{"formula": "HgMoF6", "sg": "R-3m", "xc": "rev-vdW-DF2", "density [g/cm³]": 4.677, "mean distance to the nearest neighbour [Å]": 2.030, "shortest distance from Mo to another atom [Å]": 1.859}
{"formula": "Ag₃Sn", "sg": "P6₃/mmc, hexagonal", "xc": "r²SCAN", "density [g/cm³]": 9.723, "mean distance to the nearest neighbour [Å]": 2.957, "lattice constant a [Å]": 6.017, "lattice constant c [Å]": 4.819, "shortest distance from Sn to another atom [Å]": 2.992, "experiment": "a = 2.98 Å (hcp); Ag3Sn (Pmmn): density = 9.83 g/cm³ (aged filings)"}